Simulation summary

[r2SCAN+rVV10] orthorhombic (Pca2_1) HfO2(001) ferroelectric capacitor with Ti-terminated TiN(111) electrodes at zero bias, 8 cation planes thick, rock-salt TiN strained to fit the film, abrupt single-domain model, polarization counted from cubic fluorite, with 1 O added for each outermost cation at its top interface, polarized toward the top interface, at the interface that the polarization points away from (remark: not checked against measurements): areal number density of film O to electrode Ti contacts = 22.9 per nm², length of the shortest contact between oxygen in the film and titanium in the electrode = 2.07 Å, average contact length d_avg from oxygen in the film to titanium in the electrode = 2.16 Å, areal number density of film Hf to electrode Ti contacts = 28.0 per nm², length of the shortest contact between hafnium in the film and titanium in the electrode = 2.92 Å, average contact length d_avg from hafnium in the film to titanium in the electrode = 3.45 Å